{"compound": "amorphous SiO2 with 4.1 OH per nm²", "system": "reaction [C2H3O2]* + RuCp2 → C5H5* + [C2H3O2]Ru(C5H5) (RuCp2 = bis(cyclopentadienyl)ruthenium) at a full inhibitor layer of acetic acid (bound by AcOH + OH* → C2H3O2* + H2O; 3.4 per nm²), 1.45 nm² cell, gas at 10 Pa", "method": "transition-state theory on rev-vdW-DF2//r²SCAN+rVV10", "remark": "not checked against measurements; from a constrained structure, not a true saddle; one patch of a glass that a learned potential made; the slab has a lower form; with estimated vibrations", "log10 of the surface reaction rate constant relative to the adsorbed state, k in s⁻¹, T = 250 °C": -24.5}